{"compound": "four-coordinate vacancy next to Al in the HfO2 layer of a HfO2 (4 nm)/SiO2 (1.4 nm) stack", "method": "r2SCAN (Freysoldt)", "log10 of the threshold drift in mV": 1.65, "log10 of the gate leakage in A/cm²": -3.10, "log10 of the telegraph noise in µV": 3.33}
{"compound": "monoclinic HfO2(−111) surface with an additional 3 F and 3 H (configuration 037287)", "method": "r2SCAN meta-GGA", "energy from the start [eV]": -1.81}
{"compound": "cation-first junction between MgZnCd2Se4 and underlying GaInAs2 held at +0.25% strain", "method": "DFT (PBEsol)", "size of the barrier's strain [%]": 0.764}
{"compound": "As2CsH2O8Sc", "space_group": "No. 2", "method": "HSE06 hybrid DFT", "calculated least direct gap [eV]": 6.12}
{"compound": "BrCd", "space_group": "No. 139", "method": "r2SCAN+rVV10", "magnetic moment [μB per atom]": 0.00}
{"compound": "O3Sr2", "space_group": "No. 123", "system": "(001)-oriented surface", "method": "r2SCAN+rVV10", "surface energy [J/m²]": 0.46}
{"compound": "LuRe2BC", "space_group": "Cmcm", "system": "compare: mixture", "method": "PBE against the same mixture", "energy in PBE above the mixture of its competing phases [meV per atom]": 9}
{"compound": "rock-salt barium selenide", "method": "DD-r2SCANH with spin-orbit coupling", "calculated band gap [eV]": 3.34, "lab value": "band gap = 3.7 eV"}
{"compound": "ZnCl2", "space_group": "R-3m", "method": "rev-vdW-DF2", "formation energy [eV per atom]": -1.25, "lab value": "ZnCl2 (phase not stated): formation enthalpy = -415.05 kJ/mol (298.15 K)"}
{"compound": "Ba3GaIr2", "space_group": "No. 162", "system": "(10-10)-oriented surface", "method": "r2SCAN meta-GGA", "work function [eV]": 2.54}
{"compound": "Rh2SnTi", "space_group": "No. 139", "method": "r2SCAN meta-GGA", "formation energy [eV per atom]": -0.78}
{"compound": "ZnSnF6", "space_group": "R-3", "method": "HSE06 hybrid DFT", "calculated least direct gap [eV]": 6.21}
{"compound": "AuLaSb", "space_group": "No. 194", "system": "(10-12)-oriented surface", "method": "r2SCAN+rVV10", "surface energy [J/m²]": 1.05}
{"compound": "Bi2Ho2Ni", "space_group": "No. 115", "method": "r2SCAN meta-GGA", "volume [Å³ per atom]": 25.8}
{"compound": "CuRh2Ti", "space_group": "No. 123", "system": "(101)-oriented surface", "method": "r2SCAN meta-GGA", "surface energy [J/m²]": 2.31}
{"compound": "SiTeTh", "space_group": "No. 129", "method": "r2SCAN meta-GGA", "formation energy [eV per atom]": -0.98}
{"compound": "GaSb:Ge ([Ge] = 10^19.65 cm⁻³, growth temperature 650 °C, anion share 0)", "method": "HSE (33% exact exchange) defect energies in mass action", "remark": "in holes, at the solubility limit", "log10 of the doping limit per cm³": 20.27}
{"compound": "Ni2PbTb5", "space_group": "No. 140", "method": "r2SCAN meta-GGA", "remark": "4f moments left out; the magnetic order is undecided", "largest atomic moment [μB]": 0.04, "magnetisation [T]": 0.03, "size of the spin polarisation at Fermi level [%]": 0.0, "lead of parallel spins over the best other order [meV per magnetic atom]": 2}
{"compound": "AlCo2Si2", "space_group": "No. 164", "method": "BEEF-vdW", "formation energy [eV per atom]": -0.47}
{"compound": "BaGeO3 (barium germanate)", "space_group": "No. 148", "method": "HSE06 hybrid DFT", "calculated least direct gap [eV]": 5.17}
{"compound": "hydrogen dissolved in Rh alloyed with 10 ppm Pt at 150 °C under +0.8 GPa", "method": "DFT (PBE)", "remark": "positive pressure is hydrostatic tension", "migration barrier [eV]": 0.474, "trap's binding energy [eV]": 0.000372}
{"compound": "BaHg2CdS4", "space_group": "I222", "method": "r2SCAN+rVV10", "volume [Å³ per atom]": 26.2}
{"compound": "B4MgMo", "space_group": "No. 191", "method": "PET-OMat, on slabs that it relaxed and DFT didn't", "mean surface energy of the equilibrium shape, from slabs that a learned potential alone relaxed [J/m²]": 1.74, "share of the equilibrium shape on its main form of face, from slabs that a learned potential alone relaxed [%]": 75, "flatness of the equilibrium shape, from slabs that a learned potential alone relaxed": 1.57, "elongation of the equilibrium shape, from slabs that a learned potential alone relaxed": 1, "sphericity of the equilibrium shape, from slabs that a learned potential alone relaxed": 0.89}
{"compound": "HfZrGe4", "space_group": "P-1", "system": "interstitial H", "method": "BEEF-vdW", "binding energy of one added H atom [eV]": -1.17, "volume that one added H atom takes up [Å³]": 4.7, "change of the cell's net moment with one H atom added [μB]": 0.00}
{"compound": "As4IKO6", "space_group": "No. 191", "system": "(0001)-oriented surface", "method": "r2SCAN+rVV10", "semilocal ionisation energy [eV]": 6.20, "semilocal electron affinity [eV]": 3.17}
{"compound": "AgOSc3", "space_group": "No. 221", "system": "(110)-oriented surface", "method": "r2SCAN meta-GGA", "work function [eV]": 2.84}
{"compound": "BiF6Y", "space_group": "No. 31", "method": "r2SCAN meta-GGA", "volume [Å³ per atom]": 13.2}
{"compound": "Rh3Te6Ti", "space_group": "No. 12", "system": "(100)-oriented surface", "method": "RPBE", "adsorption energy of CO by RPBE [eV]": -0.81}
{"compound": "AlAs with a thickness of 1.04 µm and a doping concentration of 5 × 10¹⁵ cm⁻³", "method": "DFT (PBEsol)", "energy above the binaries [meV per atom]": 0.0}
{"compound": "ClFMn", "space_group": "No. 166", "method": "r2SCAN+rVV10", "exfoliation energy [meV/Å²]": 13.2}
{"compound": "Ti2W4Al2C5", "space_group": "P-6m2", "method": "r2SCAN meta-GGA", "calculated band gap [eV]": 0.00}
{"compound": "SnS:Na (35% SnSe, [Na] = 10^18.62 cm⁻³, growth temperature 200 °C, anion share 1)", "method": "HSE (33% exact exchange) defect energies in mass action", "log10 of the holes per cm³": 18.62, "log10 of the compensating charge per cm³": 12.07, "supersaturation [eV]": 0.0644}